DFT results

orthorhombic CuS$_{2}$ScSeSr (space group #63), conduction electrons by r²SCAN + SOC (remark: The undoped crystal's own electrons and holes change the coefficient by 10 μV/K or more up to 10¹⁸ per cm³ at 900 K, and the second set's often at heavier doping and lower temperature too. Those values hang on the gap, and on giving electrons and holes the same relaxation time. r2SCAN usually makes a gap too narrow. HSE06 gives these bands a gap of 1.68 eV) → Seebeck coefficient at 600 K and a carrier concentration of 1e+18 cm⁻³ -601 uV/K, Seebeck coefficient at 600 K and a carrier concentration of 1e+19 cm⁻³ -403 uV/K, Seebeck coefficient at 600 K and a carrier concentration of 1e+20 cm⁻³ -215 uV/K, Seebeck coefficient at 600 K and a carrier concentration of 1e+21 cm⁻³ -77 uV/K